First-principles data

compound & space group & case & method & remark & result \\
\hline
cubic Zr$_3$Rh & Pm-3n, cubic & - & DFT-r2SCAN & without LO-TO splitting & top zone-centre optical mode 244 cm^-1 \\
Mg4Au3In & R-3m & - & mBEEF & - & average volume per atom 18.1 Å³ per atom \\
BaPd2 & P6/mmm & - & DFT-PBEsol & - & D(E) averaged from about 0.2 eV below to about 0.2 eV above E$_F$ 0.225 states/eV per atom; Hill shear modulus 23.04 GPa; modulus of elasticity (Hill average) 61.70 GPa; C$_{11}$ 124.4 GPa; C$_{12}$ 77.71 GPa; C$_{13}$ 34.95 GPa \\
tetragonal ordered Ta$_{0.75}$Nb$_{0.25}$Ru & I4/mmm, tetragonal & -0.8% uniaxial strain along [110] & DFT-PBEsol & - & average volume per atom 15.5 Å³ per atom \\